- C14H8Cl2CuO4 (P21/c): r2SCAN+rVV10 shifted to the HSE06 gap refractive index at long wavelengths 1.91, electronic permittivity 3.64, refractive index at 589 nm 1.99, birefringence at long wavelengths 0.358, birefringence at 589 nm 0.390, Abbe number 12
- BiCo2BP2O10 (P21/m): r2SCAN+U bulk modulus 117 GPa
- TbErGeBr2 (P3m1): r2SCAN+rVV10 nearest neighbours (Er–Ge) 2.83 Å, nearest neighbours (Tb–Ge) 2.85 Å, nearest neighbours (Er–Br) 2.92 Å, nearest neighbours (Tb–Br) 2.95 Å
- Cs2CdBr4 (caesium tetrabromocadmate) (Pnma): r2SCAN+rVV10 distance to the next valence band 0.00 eV